Simulation summary

r2SCAN+rVV10 gives glassy Al34.4Hf4.7O60.9 (remark: a learned potential made the glass) a constant-volume specific heat (harmonic approximation, 100 K) of 0.178 J/g·K, a constant-volume specific heat (harmonic approximation, 150 K) of 0.309 J/g·K, a constant-volume specific heat (harmonic approximation, 200 K) of 0.425 J/g·K, a constant-volume specific heat (harmonic approximation, 250 K) of 0.521 J/g·K, a constant-volume specific heat (harmonic approximation, 300 K) of 0.597 J/g·K and a constant-volume specific heat (harmonic approximation, 400 K) of 0.701 J/g·K.